Simulation summary

## orthorhombic ZrGe2SiO8 in Cmmm
LDA results
total-energy difference E − E(ordered Cmm2): -16.55 meV/atom